PBEsol run on HfTiAsP in P-3m1, (11-20) surface, 5.4 Å film finished: electron work function = 4.2 eV
r2SCAN run on BaNi₃Ga₂ in P1̄, #2, Rb on the Ba site (Rb_Ba), sublattice concentration 1/4 finished: D(E) averaged from about 0.4 eV below to about 0.4 eV above EF = 0.663 states/eV per atom
LDA run on In₄GaAl₃P₈ in Cm, #8, neutral In monovacancy (V_In) (site 3 of 3), supercell of 32 atoms (remark: doubtful: the moment doesn't fit the electron count, so bands are partly filled on this k-mesh) finished: total magnetic moment per cell = 0.551 Bohr magnetons, maximum spin magnetic moment on a single atom = 0.120 Bohr magnetons
HISS run on ScAl2Si in I-4m2, (100) surface, 3.9 Å film finished: D(E) averaged from about 0.2 eV below to about 0.2 eV above EF = 0.556 states/eV per atom